Calculated properties

Q: What does r2SCAN+rVV10 give for the etch step (*Ge)2(*GeBr)GeBr + HF(g) → (*Ge)2GeBrF + *GeHBr (HF breaking the Ge-Ge dimer bond) on Ge(100)-(2×1), with one Br on each dimer atom (1.28 nm² cell)?
A: The Ge-F distance at the transition state (a bond that the reaction forms) is 2.00 Å, the Ge-H distance at the transition state (a bond that the reaction forms) is 1.84 Å, the F-H distance at the transition state (a bond that the reaction breaks) is 1.09 Å, the Ge-Ge distance at the transition state (a bond that the reaction breaks) is 3.28 Å and the lower bound on the transition state's imaginary frequency is 455 cm-1.